We ran DFT-PBEsol on Ag1 Al1 Ga1 Na1 O4 (I-4) and found that its conduction-band effective mass is 0.33 mₑ. We ran GLLB-SC on BaZnTiSe4 (P4/nbm) and found that its conduction-band effective mass is 3.37 mₑ. When Al3 In2 Sb5 (I-4m2) is calculated with AM05, the conduction-band effective mass is 0.05 mₑ. When As2 Cs2 Ga2 O1 (C2/m) is calculated with OFR2, the conduction-band effective mass is 0.30 mₑ. We ran SCAN+rVV10 on Au1 K1 Te2 (P4/mbm) and found that its conduction-band effective mass is 0.57 mₑ. We ran hybrid DFT (HSE06) on Al1 In3 Pt4 Ta4 (P-43m) and found that its conduction-band effective mass is 0.77 mₑ. When Cs4 O4 Rh1 (C2/m) is calculated with AM05 (remark: doubtful), the conduction-band effective mass is 3.25 mₑ. We ran GAM on Mg4ZnCdO6 (C2) and found that its conduction-band effective mass is 0.27 mₑ. When Ga2SiTe (I-42d) is calculated with DFT-PBEsol, the conduction-band effective mass is 0.15 mₑ. We ran LDA (VWN) on Bi4 S1 Se1 Te4 (P2/m) (remark: doubtful: the gap is so narrow that the bands may be inverted) and found that its conduction-band effective mass is 0.07 mₑ. We ran DFT (LDA) on BaPb2Sc4O9 (R-3m) and found that its conduction-band effective mass is 0.36 mₑ. We ran DFT (r2SCAN) on Al7 As3 P4 (R3) and found that its conduction-band effective mass is 0.32 mₑ. We ran AM05 on Rb3TaS2Se2 (Fmm2) and found that its conduction-band effective mass is 1.05 mₑ. We ran r2SCAN+D4 on a two-dimensional crystal of gallium(I) chloride (C2/m) (3 layers) (remark: doubtful) and found that its conduction-band effective mass is 0.51 mₑ. We ran DFT (r2SCAN) on C2 Cl1 F1 La2 N4 (Pm) (remark: doubtful) and found that its conduction-band effective mass is 2.30 mₑ. When Ag4 Cu2 Fr2 S3 Te1 (Cm) is calculated with DFT (r2SCAN) (remark: doubtful), the conduction-band effective mass is 0.50 mₑ. We ran DFT-PBEsol on Ba2 Pd1 Te1 (Imma) and found that its conduction-band effective mass is 0.45 mₑ. We ran OFR2 on Al4 Ba1 S8 Sr1 (C222) and found that its conduction-band effective mass is 0.72 mₑ. We ran DFT (LDA) on rhombohedral lanthanum gallium oxide and found that its conduction-band effective mass is 0.49 mₑ. We ran DFT (LDA) on Mg3 O8 Sn5 (P4mm) and found that its conduction-band effective mass is 0.55 mₑ. When Ca1 Rb2 S1 Se3 Zn2 (Cm) is calculated with DFT (r2SCAN), the conduction-band effective mass is 0.27 mₑ. We ran MS0 on Br12 Ge1 Hf2 Sn1 (C2/m) (remark: doubtful) and found that its conduction-band effective mass is 0.64 mₑ. When Br1 F1 O1 Sn2 (Cmme) is calculated with DFT (LDA), the conduction-band effective mass is 0.34 mₑ. We ran DFT-PBEsol on Li2 Ra1 S4 Si1 (I-42m) and found that its conduction-band effective mass is 0.44 mₑ. When BeCd2O3 (Cmc21) is calculated with DFT (r2SCAN), the conduction-band effective mass is 0.25 mₑ. When Ag2 S4 Si1 Zn1 (Fmm2) is calculated with BLYP, the conduction-band effective mass is 0.21 mₑ. We ran DFT-PBEsol on Ag1 S3 Sc1 Sn1 (Cmcm) and found that its conduction-band effective mass is 0.38 mₑ. We ran optB88-vdW on O10 P2 Ta1 V1 (P4mm) and found that its conduction-band effective mass is 1.51 mₑ. We ran DFT (r2SCAN) on Mg2MoWN4 (C2/m) and found that its conduction-band effective mass is 0.61 mₑ. When Ca1 Mg1 S2 (Cmcm) is calculated with rev-vdW-DF2, the conduction-band effective mass is 0.31 mₑ. We ran PBEsol+D3(BJ) on Cd4 Se1 Te3 (Amm2) (remark: doubtful: the gap is so narrow that the bands may be inverted) and found that its conduction-band effective mass is 0.04 mₑ. When Ba1 Ca1 Pb1 (P4/nmm) is calculated with DFT (r2SCAN), the conduction-band effective mass is 0.18 mₑ.